Within transition-state theory with Eckart tunneling on PBE0-D3(BJ)//ωB97X-D3(BJ), the gas-phase ligand exchange MoOCl₃ + (CH₃)₃CNH₂ → MoO((CH₃)₃CNH)Cl₂ + HCl (remark: the same calculation in ωB97M-V missed its lab check on rates; the pair may be trapped as a complex) is found to have a log₁₀ of the rate coefficient in cm³ molecule⁻¹ s⁻¹ at 100 °C in the high-pressure limit of -18.1, a log₁₀ of the rate coefficient in cm³ molecule⁻¹ s⁻¹ at 200 °C in the high-pressure limit of -17.6, a log₁₀ of the rate coefficient in cm³ molecule⁻¹ s⁻¹ at 300 °C in the high-pressure limit of -17.3 and a log₁₀ of the rate coefficient in cm³ molecule⁻¹ s⁻¹ at 400 °C in the high-pressure limit of -17.0.
a single Nb adatom on the Cu(100) surface (unreacted with the surface) was studied in DFT-PBEsol (remark: the same calculation in r2SCAN+rVV10 missed its lab check; the program warned about an electronic state), where its adatom adsorption energy vs. free atom, sign chosen so that positive means bound equals 4.40 eV.
An ordered monolayer of the phosphonic acid C11H25O3P (R-PO(OH)2 → RPO3H* + ½ H2, R = undecyl) on uncoated NiAl(110) substrate was studied in r2SCAN+rVV10 on rev-vdW-DF2 geometries (remark: this kind of calculation missed its lab check), where its more stable of the coverages 3.46 and 4.33 by energy per molecule equals 4.33 molecules/nm².
an N vacancy near the interface of a SiO₂ layer on the polar faces of Al₀.₂₅Ga₀.₇₅N (5.8 Å into the Al0.25Ga0.75N from interface 2, the N face, (000-1), of Al0.25Ga0.75N against SiO2, at a site bonded to 2 Al + 2 Ga, Fermi level at the VBM of Al0.25Ga0.75N, against N2 molecules) was studied in DFT-HSE06 (remark: one site in one model; includes a wider rearrangement of the stack; not converged with the cell's size; an unsure charge correction; not checked against measurements), where its formation energy (q = +3) equals -0.03 eV.
Within ωB97X-D3(BJ), the transition state of the gas-phase ligand exchange Ga(CH3)3 + Si(CH3)3(N(CH3)2) → Ga(N(CH3)2)(CH3)2 + Si(CH3)4 (singlet path) is found to have a d(Ga–C) of the breaking bond of 2.20 angstrom, a Mayer bond order of the scissile gallium–carbon bond of 0.48, a d(Si–N) of the breaking bond of 2.05 angstrom, a Mayer bond order of the scissile silicon–nitrogen bond of 0.57, a Ga···N separation in the nascent bond of 1.97 angstrom and a Mayer bond order (MBO) of the Ga–N bond being formed of 0.60.
Within rev-vdW-DF2, Mo(321): MoO(acac)* -> MoO* + acac* (acac: acetylacetonate) is found to have a breaking Mo-C bond distance at the TS of 3.02 angstrom, an imaginary frequency of the transition state (magnitude, rigid slab) of 74 cm⁻¹, a Q_ads^TS (Bader, net) of -1.77 e and a ZPE correction to the forward barrier of 0.02 eV.
structurally amorphous Ru₅₄W₃₆C₁₀ (melt-quenched) was studied in DFT-PBEsol (remark: a learned potential made the glass), where its minimum C–C nearest-neighbour separation equals 2.70 angstrom, its shortest C–W nearest-neighbor distance equals 2.01 angstrom, its shortest C–Ru nearest-neighbor distance equals 1.93 angstrom, its minimum W–W nearest-neighbour separation equals 2.52 angstrom, its shortest W–Ru nearest-neighbor distance equals 2.39 angstrom and its minimum Ru–Ru nearest-neighbour separation equals 2.39 angstrom.
Al on Hf's site next to Lu on Hf's site in monoclinic HfO2 (space group P21/c) (charge -1, spin 1/2, about C1 symmetry, nucleus: Hf with 7 O at 2.03 to 2.28 Å, 3.72 Å from the atom with the most spin) was studied in r2SCAN on HSE06 geometries (remark: this charge is never the stable one), where its spin density integrated over the atom's Voronoi cell equals 0.000 electrons.